DFT results

Zn_5 on monolayer h-BN (lowest heaped or upright form) was studied in r2SCAN+rVV10, where its smallest Zn-Zn separation within the cluster equals 2.56 Å, its minimum distance to surface N atoms equals 3.25 Å, its Σq_Bader over the cluster atoms equals 0.07 e, its cluster net spin magnetic moment from Hirshfeld analysis equals 0.0 μ_B and its adhesion energy from a single-point free-cluster reference at the supported geometry (positive if bound) equals 0.57 eV.
Within LAK on r2SCAN geometries, a Ga atom (bonded to 4 O; to 5 O without the defect; 2.33 Å from the defect) at an O vacancy (charge +2; the missing O was bonded to 2 In and 2 Ga; nearest metals Ga at 2.3 Å, Ga at 2.3 Å, In at 2.4 Å, In at 2.4 Å and In at 3.6 Å) in amorphous In-Ga mixed oxide with a molar In-to-Ga ratio of 2:1 (remark: such values missed their lab check; a learned potential made the glass) is found to have a ⁷¹Ga C_Q of 19.5 MHz.
Within B3LYP-D4/C-PCM, the second intermediate (Int2) in aqueous F⁻ cleavage of the Si-Si bond in the SiF3-SiH(SiH3)2 silicon cluster model (3 further explicit waters, etchant at 1 mol/L, associative path; at this point: adduct) is found to have a Si(central)–Si(leaving) bond length of 2.401 Å, a d(Si–O) of the new bond of 2.000 Å and an angle between the newly formed bond and the leaving-group bond of 89 degrees.
Within HSE06 on r2SCAN geometries, an O atom (of a hydroxyl; neighbours Ga at 1.88 Å (which has 5 O), Ga at 1.95 Å (4 O); H at 0.993 Å; 0.99 Å from the defect) at an O vacancy with two H 4.0 and 5.8 Å away (charge +2; as one H on metal and a hydroxyl; the missing O was bonded to 3 Ga; the metals nearest to the vacant site are Ga at 2.1 Å, Ga at 2.2 Å, Ga at 2.6 Å, Ga at 2.8 Å and Ga at 3.0 Å) in amorphous In-Ga mixed oxide with a molar In-to-Ga ratio of 1:5 (remark: such values missed their lab check; a learned potential made the glass; includes a lasting rearrangement of the glass; the sign means little, as η is near 1) is found to have a ¹⁷O NMR quadrupolar coupling parameter C_Q of 4.93 MHz and a quadrupolar asymmetry parameter η_Q of 0.91.
Ti on Hf's site next to interstitial N in monoclinic HfO2 (P21/c) (net spin 0 μB at charge -1 and 1 μB at charge -2, in a metastable form at charge -1) was studied in r²SCAN (remark: one charge is never the lowest (negative U); such barriers missed their lab check, and real ones can be far lower), where its E_b (Marcus), electron capture, q = -1 equals 0.01 eV.
[Sc(H3SiO4)2(H2O)4]+ in water (octahedral, singlet, ligand bound by 2 O, protonated at O ×6; ligand, in any protonation state: silicate) was studied in B3LYP-D4/C-PCM with no outer waters, where its maximum harmonic vibrational wavenumber equals 3838 cm⁻¹.
Within HSE06, N on O's site next to Sr on La's site in hexagonal La2O3 (P-3m1) (charge +3, spin 1/2, on the O site with 4 La at a mean 2.39 Å, about C1 symmetry, nucleus: N with 2 O at 1.35 Å, 1 Sr at 2.66 Å and 3 La at 2.68 to 3.29 Å, part of the defect and with the most spin) is found to have an a_iso(¹⁴N) of 36.3 MHz, a ¹⁴N anisotropic hyperfine constant b (A∥ = a + 2b) of 35.4 MHz, a ¹⁴N NQCC of 4.80 MHz, an electric field gradient asymmetry parameter of 0.35, a N↑ − N↓ in the atom's Voronoi cell of 0.584 electrons and a s-projected spin magnetization within the atom's PAW sphere of 0.020 electrons.
a shorted capacitor of tetragonal (P4mm) PbTiO3 (001) between Pt(001) electrodes (17 cation planes thick, ending in PbO, fcc Pt strained to fit the film, abrupt single-domain model, with Ba in place of all the outermost cations at its top interface, polarized toward the top interface) was studied in r2SCAN+rVV10 (remark: not checked against measurements; carriers spilled into the film in r2SCAN+rVV10, so barriers and fields reflect a pinned band edge, not the interface), where its internal electric field along the film normal (positive along the polarization) equals -3.8 MV/cm.
Within r²SCAN, O on C's site next to S on C's site in C (Fd-3m) (charge +1, Cs symmetry, atom: the defect's S, with 3 C as neighbours) is found to have an Einstein frequency along the stiffest axis (all other atoms fixed) of 640 cm⁻¹, a ν̃_E (intermediate-stiffness axis, all other atoms fixed) of 625 cm⁻¹ and a lowest principal Einstein frequency of the atom with the rest of the lattice held fixed of 515 cm⁻¹.
Within rev-vdW-DF2, the elementary step SiCl4* → SiCl3* + Cl* on the Cl-precovered (9.0 per nm²) Si-terminated CoSi2(111) surface (1.12 nm² cell) (remark: this method missed its lab check on clean surfaces' barriers; the barrier may be too high, as the path starts above the reactants' lowest state; the saddle has no imaginary mode on a rigid slab; the surface itself rearranges; the layer rearranges into a higher form than its reference, and a lower one may exist; may include a further rebuilding of the surface; the saddle is mainly another motion than the bond's breaking) is found to have an E_TS relative to the gas-phase reactant of 2.91 eV and a ΔE_TS relative to the clean surface (gas-phase reference for both) of 2.26 eV.
The reaction GeCl4(g) → GeCl3* + Cl* (dissociative adsorption; GeCl3 goes to the Ge atom and Cl to the Sn atom) at the two atoms of one dimer (bare Ge and bare Sn) on otherwise H-saturated Ge(001)(2×1) (2.56 nm² cell) was studied in rev-vdW-DF2//r2SCAN+rVV10 (remark: r2SCAN+rVV10 missed its lab check on barriers; the saddle covers only part of the step), where its ΔE‡ (from the adsorbed state) equals 0.17 eV and its ΔE‡ measured from the infinitely separated reactants equals -0.26 eV.
Within transition-state theory on ωB97M-V//r2SCAN+rVV10, the reaction H* + H* → H2(g) (recombinative desorption) at two bonded surface atoms (Ga-H and Sb-H) on otherwise bare GaSb(110) (1.58 nm² cell) (remark: r2SCAN+rVV10 missed its lab check on barriers) is found to have a log10(k/s⁻¹) at 400 °C of 2.9, a log10(k/s⁻¹) at 550 °C of 4.8 and a log10(k/s⁻¹) at 700 °C of 6.1.
(Ba, Ta) co-doped monoclinic Hf0.5Zr0.5O2 (P21/c) with 6.25% Ba and 12.5% Ta on the cation sites (stress-free, one quasi-random Hf13Zr13Ta4Ba2O64 cell) was studied in r²SCAN (remark: not checked against measurements; the monoclinic phase is strongly distorted), where its relative energy with respect to the ferroelectric Pca2_1 phase equals -65.7 meV per formula unit.
cluster of 6 Bi atoms on freestanding single-layer MoS2 with one S vacancy per 16 top-layer S sites (lowest form found, unreacted with the surface) was studied in HSE06+D3(BJ)//r2SCAN+rVV10 (remark: the same calculation in r2SCAN+rVV10 missed its lab check; each separated part has a vacancy of its own), where its E_b/n relative to isolated adatoms (positive = attractive) equals -0.96 eV and its splitting energy into 4-atom + 2-atom adsorbed clusters equals 0.54 eV.
the aqueous cleavage of the Hf-O bond of Hf(OH)3-OZr(OH)3 (a cluster model of doped or mixed HfO2) by acid hydrolysis with H3O⁺ (3 further explicit waters, etchant at 1 mol/L, hydrolysis) was studied in ωB97M-V/C-PCM//B3LYP-D4 (remark: this method missed its lab check; a lower path may exist; the metal has fewer neighbors than in many solids, so may react far more easily than its film; the metal may hold too few waters; ωB97M-V's barriers on metals are below measured ones; forms with a further bridge, which can be much lower, were left out), where its ΔG‡ at 25 °C (maximum rise in G from the reactants or any prior minimum) equals 76.2 kJ mol⁻¹ and its log10 of the reaction rate per bond in 1/s from the Eyring equation at 25 °C with 1 M etchant equals -0.6.
Au on Mo's site in Mo3Si (Pm-3n) (rich limits set by the pure elements or spontaneous vacancies, ignoring other compounds) was studied in optB86b-vdW on r2SCAN geometries (remark: not checked against measurements), where its Au impurity formation energy in the Mo-rich limit, referenced to bulk Au equals 2.75 eV and its Au impurity formation energy in the Si-rich limit, referenced to bulk Au equals 2.34 eV.